{"compound": "Rb3KGa4O8", "space_group": "P212121", "method": "HSE06", "theoretical E_gap [eV]": 4.9}
{"compound": "Ga4GeO4", "space_group": "I-4, #82", "method": "r2SCAN", "electronic dielectric permittivity ε_el (r2SCAN meta-GGA)": 5.57}